First-principles data

compound & space group & case & functional & remark & base-10 logarithm of the mass-action constant for pair formation at 100 °C (dilute solution, concentrations per host atom) & base-10 logarithm of the mass-action constant for pair formation at 400 °C (dilute solution, concentrations per host atom) \\
\hline
cubic NiAl & Pm$\bar{3}$m, No. 221 & F-O pair (F off-centre on a vacant Ni site and O off-centre on a vacant Ni site), CsCl-type, supercell with 108 lattice sites & RPBE on rescaled r²SCAN geometries & not checked against measurements; may include binding to the vacancies beside the guests; the two sharing one site, which wasn't tried, may be lower; the interaction reaches far, so further shells and periodic images may matter; only an order of magnitude, with no vibrational entropy & 13.1 & 7.3 \\
hexagonal Ru & P6$_3$/mmc, No. 194 & W-O pair (W on Ru's site and interstitial O), periodic simulation cell of 96 sites & DFT-r2SCAN & not checked against measurements; the interaction reaches far, so further shells and periodic images may matter; only an order of magnitude, with no vibrational entropy & 5.6 & 3.3 \\
cubic Ag & Fm$\bar{3}$m, No. 225 & In-Ni pair (In on Ag's site and Ni on Ag's site), periodic simulation cell of 108 sites & DFT-r2SCAN & not checked against measurements; only an order of magnitude, with no vibrational entropy & 2.5 & 1.9 \\